DFT-LDA predicts that tetragonal (P42/nmc) HfO2 with Si on 3.12% of the cation sites and uncompensated vacancies on 3.12% of the O sites (stress-free, one quasi-random Hf31SiO62 cell) (remark: the same calculation in r2SCAN+rVV10 missed its lab check; the cell is held, and may deform if free; functionals disagree widely) has an average clamped static dielectric constant of 40.9, a lowest principal static dielectric constant at constant strain of 21.6, an intermediate principal low-frequency dielectric constant at constant strain, ionic plus electronic of 49.3 and a largest principal static dielectric constant at fixed strain of 51.8.
HSE predicts that Sr-doped polar orthorhombic HfO2 (Pca2₁) with Sr on 6.25% of cation sites, compensating vacancies on 3.12% of O sites, and the dopants filling adjacent cation planes normal to b in turn (Hf30Sr2O62 supercell, zero stress) has an average clamped static dielectric constant of 21.9, a low-frequency dielectric constant along [100], the long axis, at constant strain of 20.2, a b-axis static k value at fixed strain of 22.0 and a clamped static relative permittivity along the polar axis c of 23.5.
r2SCAN+rVV10 predicts that tetragonal (P42/nmc) ZrO2 with Nd on 6.25% of the cation sites and compensating vacancies on 1.56% of the O sites (stress-free, one quasi-random Zr30Nd2O63 cell) (remark: this method missed its lab check; the cell is held, and may deform if free) has an average clamped static dielectric constant of 55.7, a lowest principal static dielectric constant at constant strain of 24.6, an intermediate principal low-frequency dielectric constant at constant strain, ionic plus electronic of 56.2 and a largest principal static dielectric constant at fixed strain of 86.2.
r2SCAN+rVV10 with PBEsol's Born charges and ε∞ gives (La, Al) co-doped Ruddlesden-Popper Sr3Ti2O7 (1 La on Sr sites and 1 Al on Ti sites per 2 formula units) (lowest arrangement found, stress-free, space group Amm2, the ideal Ruddlesden-Popper cell's axes a ≤ b, single domain at 0 K and fixed strain) (remark: this method missed its lab check; functionals disagree on whether it's polar) a directionally averaged static relative permittivity ε_r of 48.2, a static relative permittivity along the a axis of 57.7, a static dielectric tensor component ε_bb of 57.7 and a static ε_r along c of 29.3.
DFT-LDA predicts that charge-compensated Be-doped tetragonal HfO2 (P42/nmc) with Be on 9.38% of cation sites and vacancies on 4.69% of O sites (fully relaxed, single Hf29Be3O61 SQS) (remark: the same calculation in r2SCAN+rVV10 missed its lab check; the tetragonal cell is distorted, and is tetragonal only on average) has an average clamped static dielectric constant of 25.3, a lowest principal static dielectric constant at constant strain of 19.8, an intermediate principal low-frequency dielectric constant at constant strain, ionic plus electronic of 24.9 and a largest principal static dielectric constant at fixed strain of 31.2.
HSE gives polar o-phase (Pca21) ZrO2 containing uncompensated O vacancies at a site concentration of 4.69% (Zr32O61 supercell, zero stress) (remark: not checked against measurements) an average clamped static dielectric constant of 24.6, an average high-frequency dielectric constant ε_∞ of 5.26, a low-frequency dielectric constant along [100], the long axis, at constant strain of 21.4, a b-axis static k value at fixed strain of 26.2 and a clamped static relative permittivity along the polar axis c of 26.2.
HSE gives silicon-substituted tetragonal HfO2 (P42/nmc) with a cation doping level of 12.5% and sequential dopant filling of adjacent cation layers parallel to (100) of the ferroelectric phase (Hf28Si4O64 supercell, zero stress) (remark: the same calculation in r2SCAN+rVV10 missed its lab check; the tetragonal cell is distorted, and is tetragonal only on average) an average clamped static dielectric constant of 29.9, a lowest principal static dielectric constant at constant strain of 18.0, an intermediate principal low-frequency dielectric constant at constant strain, ionic plus electronic of 34.1 and a largest principal static dielectric constant at fixed strain of 37.6.
r2SCAN+rVV10 predicts that Hf0.5Zr0.5O2:Ba (9.38 cat%) in the monoclinic P21/c phase with compensating V_O on 4.69% of sites (fully relaxed, single Zr15Hf14Ba3O61 SQS) has an average clamped static dielectric constant of 19.8, a lowest principal static dielectric constant at constant strain of 16.6, an intermediate principal low-frequency dielectric constant at constant strain, ionic plus electronic of 21.0 and a largest principal static dielectric constant at fixed strain of 21.9.
GGA-PBEsol gives polar o-phase (Pca21) ZrO2 containing uncompensated O vacancies at a site concentration of 3.12% (epitaxial (001) film, in-plane biaxial strain of -2%, Zr32O62 supercell) (remark: not checked against measurements) an average clamped static dielectric constant of 24.7, a static dielectric constant normal to the film at fixed strain of 26.4, an average high-frequency dielectric constant ε_∞ of 6.08, a low-frequency dielectric constant along [100], the long axis, at constant strain of 21.7, a b-axis static k value at fixed strain of 26.2 and a clamped static relative permittivity along the polar axis c of 26.4.
DFT-LDA predicts that the tetragonal polymorph of ZrO2 (P42/nmc) with silicon replacing 6.25% of the host cations (epitaxially strained to the (001) plane of the polar phase at -2% biaxial strain, in its own lowest-energy orientation, single Zr30Si2O64 SQS) (remark: the same calculation in r2SCAN+rVV10 missed its lab check) has an average clamped static dielectric constant of 33.2, a static permittivity normal to the film at fixed strain, with its fourfold axis in the film's plane of 39.4, a lowest principal static dielectric constant at constant strain of 23.0, an intermediate principal low-frequency dielectric constant at constant strain, ionic plus electronic of 35.8 and a largest principal static dielectric constant at fixed strain of 40.8.
r2SCAN+rVV10 predicts that tetragonal (P42/nmc) ZrO2 with Al on 12.5% of the cation sites and compensating vacancies on 3.12% of the O sites, with the dopants filling adjacent cation planes in turn, normal to the polar phase's a axis (Zr28Al4O62 supercell, zero stress) (remark: this method missed its lab check) has an average clamped static dielectric constant of 35.0, a lowest principal static dielectric constant at constant strain of 18.9, an intermediate principal low-frequency dielectric constant at constant strain, ionic plus electronic of 40.3 and a largest principal static dielectric constant at fixed strain of 45.7.
r2SCAN+rVV10 with PBEsol's Born charges and ε∞ predicts that Al-doped rutile TiO2 with 2 Al replacing Ti and 1 O vacancy per 16 formula units (lowest arrangement found, (110) film strained 50% of the way to the lattice of IrO2, space group Cm, the ideal rutile cell's axes a ≤ b, single domain at 0 K and fixed strain) (remark: this method missed its lab check; the rutile cell can't hold a distortion that may lower it; for one orientation of the dopants; the cell is polar, so this may be a frozen ferroelectric's response; undoped rutile TiO2 comes out much too soft) has a directionally averaged static relative permittivity ε_r of 79.1, a total (electronic + ionic) out-of-plane dielectric constant of 71.2, a static relative permittivity along the a axis of 72.3, a static dielectric tensor component ε_bb of 72.3 and a static ε_r along c of 92.7.
GGA-PBEsol gives m-Hf0.5Zr0.5O2 (space group P21/c) with substitutional Nb at 6.25% of cation sites and N at 3.12% of anion sites (fully relaxed, single Hf15Zr15Nb2O62N2 SQS) an average clamped static dielectric constant of 20.1, a lowest principal static dielectric constant at constant strain of 16.5, an intermediate principal low-frequency dielectric constant at constant strain, ionic plus electronic of 21.1 and a largest principal static dielectric constant at fixed strain of 22.9.
r2SCAN+rVV10 predicts that Sn-doped m-Hf0.5Zr0.5O2 (P21/c), 12.5 cat% Sn (fully relaxed, single Hf14Zr14Sn4O64 SQS) has an average clamped static dielectric constant of 18.2, a lowest principal static dielectric constant at constant strain of 15.0, an intermediate principal low-frequency dielectric constant at constant strain, ionic plus electronic of 18.8 and a largest principal static dielectric constant at fixed strain of 20.7.
GGA-PBEsol gives the tetragonal polymorph of Hf0.5Zr0.5O2 (P42/nmc) with tin replacing 18.8% of the host cations (fully relaxed, single Hf13Zr13Sn6O64 SQS) (remark: the same calculation in r2SCAN+rVV10 missed its lab check; linear only in small fields; functionals disagree widely; the atoms moved further after the cell was relaxed, which leaves some stress) an average clamped static dielectric constant of 52.1, a lowest principal static dielectric constant at constant strain of 18.1, an intermediate principal low-frequency dielectric constant at constant strain, ionic plus electronic of 57.7 and a largest principal static dielectric constant at fixed strain of 80.4.
DFT-LDA predicts that polar orthorhombic (Pca21) HfO2 with Ca on 3.12% of the cation sites and compensating vacancies on 1.56% of the O sites ((111)-oriented film at +2% biaxial strain, single Hf31CaO63 special quasirandom structure) (remark: not checked against measurements) has an average clamped static dielectric constant of 23.2, a static dielectric constant normal to the film at fixed strain of 22.4, an average high-frequency dielectric constant ε_∞ of 5.08, a low-frequency dielectric constant along [100], the long axis, at constant strain of 20.3, a b-axis static k value at fixed strain of 25.2 and a clamped static relative permittivity along the polar axis c of 24.1.
GGA-PBEsol gives Ge-doped m-ZrO2 (P21/c), 6.25 cat% Ge (epitaxially strained to the (001) plane of the polar phase at -3% biaxial strain, in its own lowest-energy orientation, single Zr30Ge2O64 SQS) (remark: not checked against measurements) an average clamped static dielectric constant of 19.6, a static κ normal to the film at fixed strain, long axis out-of-plane, 2-fold axis in-plane of 16.5, an average high-frequency dielectric constant ε_∞ of 5.31, a lowest principal static dielectric constant at constant strain of 16.4, an intermediate principal low-frequency dielectric constant at constant strain, ionic plus electronic of 20.6 and a largest principal static dielectric constant at fixed strain of 21.9.
DFT-LDA gives polar orthorhombic (Pca21) ZrO2 with Sc on 6.25% of the cation sites and compensating vacancies on 1.56% of the O sites ((111)-oriented film at 0% biaxial strain, single Zr30Sc2O63 special quasirandom structure) (remark: not checked against measurements) an average clamped static dielectric constant of 24.5, a static dielectric constant normal to the film at fixed strain of 24.3, an average high-frequency dielectric constant ε_∞ of 5.44, a low-frequency dielectric constant along [100], the long axis, at constant strain of 21.0, a b-axis static k value at fixed strain of 26.0 and a clamped static relative permittivity along the polar axis c of 26.6.
r²SCAN predicts that ZrO2:Ba (3.12 cat%) in the monoclinic P21/c phase with compensating V_O on 1.56% of sites (fully relaxed, single Zr31BaO63 SQS) has an average clamped static dielectric constant of 20.6, a lowest principal static dielectric constant at constant strain of 17.1, an intermediate principal low-frequency dielectric constant at constant strain, ionic plus electronic of 22.0 and a largest principal static dielectric constant at fixed strain of 22.7.
r²SCAN gives charge-compensated Ni-doped tetragonal ZrO2 (P42/nmc) with Ni on 3.12% of cation sites and vacancies on 1.56% of O sites (fully relaxed, single Zr31NiO63 SQS) (remark: the same calculation in r2SCAN+rVV10 missed its lab check) an average clamped static dielectric constant of 52.8, a lowest principal static dielectric constant at constant strain of 19.0, an intermediate principal low-frequency dielectric constant at constant strain, ionic plus electronic of 67.9 and a largest principal static dielectric constant at fixed strain of 71.5.
r²SCAN predicts that monoclinic (P21/c) HfO2 with La on 6.25% of the cation sites, Gd on 6.25% of the cation sites and compensating vacancies on 3.12% of the O sites (stress-free, one quasi-random Hf28La2Gd2O62 cell) has an average clamped static dielectric constant of 19.1, a lowest principal static dielectric constant at constant strain of 16.2, an intermediate principal low-frequency dielectric constant at constant strain, ionic plus electronic of 19.9 and a largest principal static dielectric constant at fixed strain of 21.1.
DFT-LDA gives charge-compensated Y-doped tetragonal Hf0.5Zr0.5O2 (P42/nmc) with Y on 12.5% of cation sites and vacancies on 3.12% of O sites (fully relaxed, single Hf14Zr14Y4O62 SQS) (remark: the same calculation in r2SCAN+rVV10 missed its lab check) an average clamped static dielectric constant of 31.0, a lowest principal static dielectric constant at constant strain of 25.7, an intermediate principal low-frequency dielectric constant at constant strain, ionic plus electronic of 33.2 and a largest principal static dielectric constant at fixed strain of 34.1.
r²SCAN predicts that charge-compensated Ga-doped tetragonal Hf0.5Zr0.5O2 (P42/nmc) with Ga on 12.5% of cation sites and vacancies on 3.12% of O sites (epitaxially strained to the (111) plane of the polar phase at -2% biaxial strain, in its own lowest-energy orientation, single Hf14Zr14Ga4O62 SQS) (remark: the same calculation in r2SCAN+rVV10 missed its lab check; the tetragonal cell is distorted, and is tetragonal only on average; linear only in small fields) has an average clamped static dielectric constant of 25.5, a static κ normal to the film at fixed strain, fourfold axis about 55° off the film normal of 25.5, a lowest principal static dielectric constant at constant strain of 23.8, an intermediate principal low-frequency dielectric constant at constant strain, ionic plus electronic of 24.9 and a largest principal static dielectric constant at fixed strain of 28.0.
r2SCAN+rVV10 with PBEsol's Born charges and ε∞ predicts that strontium- and fluorine-doped TiO2 anatase (1 Sr in place of titanium and 2 F in place of oxygen in 16 formula units) (most stable configuration found, cell and ions fully relaxed, P-4m2 symmetry, ideal anatase axes (a ≤ b), single-domain response at fixed strain, T = 0 K) (remark: this method missed its lab check) has a directionally averaged static relative permittivity ε_r of 40.5, a static relative permittivity along the a axis of 48.2, a static dielectric tensor component ε_bb of 48.2 and a static ε_r along c of 25.1.